Simulation summary

compound	symmetry	case	theory	remark	result
trigonal In3GaSe3S	P3m1, #156	cadmium at the gallium position (Cd_Ga), -1.6% biaxial strain in the (0001) plane (indexed on the ordered cell), 1 in 4	PBE+D3(BJ)	-	cell parameter a 3.863 Å; unit-cell edge length c 16.29 Å; avg. dopant–NN distance (4 neighbors) 2.647 Å; ΔV_atom/V_atom -1.179 %
Pb	-	thin (0001)-oriented layer, thickness ≈ 12 Å, Na substituted for the outermost Pb	PW91	doubtful	N(E) within ~0.2 eV of EF 0.573 states/eV per atom
Ge5Si	Imm2	(010) surface, 18.1 Å film, hydrogen-capped	HSE06@PBE	-	CBM depth below vacuum 3.63 eV
hexagonal TiCuSb	P63/mmc, #194	-	GGA-PBE	-	N(E) within ~0.2 eV of EF 1.198 states/eV per atom
tetragonal In4As2PSb	P-42m, #111	-	GGA-PBEsol	-	polycrystalline longitudinal sound velocity 3.996 km s⁻¹; transverse sound velocity vt of the polycrystalline aggregate 2.135 km s⁻¹; θD^el 231.0 K
rhombohedral GeSb2SeTe3	R3m, #160	2D sheet, 1-layer	rev-vdW-DF2	-	nearest-neighbor distance averaged over all atoms 2.929 Å; thickness d from the bottommost to the topmost atom 11.07 Å; cell parameter a 4.174 Å
InGaNAs	P3m1	(11-20) surface, 5.4 Å film	GGA-PBEsol	-	nearest-neighbor distance averaged over all atoms 2.145 Å; slab thickness between the outermost nuclei 4.710 Å; smallest interatomic separation 1.889 Å
tetragonal ordered Hf0.75Zr0.25N	I4/mmm, #139	-	GGA-PBE	-	N(E) within ~0.4 eV of EF 0.309 states/eV per atom